Na3CuSn2S6 (P63) by r2SCAN -> density 3.71 g/cm³, energy above competing phases 50 meV/atom, cohesive energy 3.45 eV/atom
HfTiV2Ga2 (Amm2, No. 38) by r2SCAN -> density 8.22 g/cm³, cohesive energy 4.70 eV/atom, states at Fermi level 0.79 per eV per atom
Sc16O21 (P-1) by r2SCAN -> density 3.94 g/cm³, energy above competing phases 98 meV/atom, cohesive energy 6.91 eV/atom, states at Fermi level 0.16 per eV per atom
LiBO2 (R-3c, No. 167) by r2SCAN -> density 2.28 g/cm³, cohesive energy 5.81 eV/atom; vs measured: LiBO2 (phase not stated): density 2.18 g/cm³ (298 K, monoclinic)
CsNaAs2 (P2_12_12_1, No. 19) by r2SCAN -> density 3.80 g/cm³, energy above competing phases 6 meV/atom, cohesive energy 2.44 eV/atom
ZnGa2GeO6 (R3) by r2SCAN -> density 6.42 g/cm³, energy above competing phases 59 meV/atom, cohesive energy 4.70 eV/atom
TaAs (P-6m2, No. 187) by r2SCAN -> density 12.23 g/cm³, states at Fermi level 0.14 per eV per atom
ZnAs2O4 (P2_1/c, No. 14) by r2SCAN -> density 4.53 g/cm³, energy above competing phases -7 meV/atom, cohesive energy 4.06 eV/atom; vs measured: density 4.62 g/cm³ (leiteite, single crystal)
NaGa2Al2 (P-3m1, No. 164) by r2SCAN -> density 3.18 g/cm³, energy above competing phases 232 meV/atom, cohesive energy 2.73 eV/atom, states at Fermi level 0.35 per eV per atom
TlCuThSe3 (Cmcm, No. 63) by r²SCAN+rVV10 -> density 7.57 g/cm³, energy above competing phases -22 meV/atom, cohesive energy 4.71 eV/atom
Th2ScB6C3 (P6/mmm, No. 191) by r2SCAN -> density 7.43 g/cm³, energy above competing phases -53 meV/atom, cohesive energy 7.00 eV/atom, states at Fermi level 0.23 per eV per atom
YPd7As2 (I4/mmm, No. 139) by r2SCAN -> density 9.64 g/cm³, energy above competing phases 23 meV/atom, cohesive energy 4.46 eV/atom, states at Fermi level 0.46 per eV per atom